Within HSE06 on r2SCAN+rVV10 geometries, polar orthorhombic (Pca21) ZrO2 with Ge on 6.25% of the cation sites, with the dopants filling adjacent cation planes in turn, normal to the polar phase's b axis (stress-free, Zr30Ge2O64 cell, uniform polarization reversal with oxygen crossing the cation planes, through Pbcm) (remark: not checked against measurements) is found to have a switching barrier of 221.0 meV per formula unit.
Within r²SCAN, substitutional Re on the Si site (ReSi) in zincblende Ge0.5Si0.5 (ordered model, charge -1) is found to have an on-site force constant of Re (in any direction) of 21.3 eV/Å².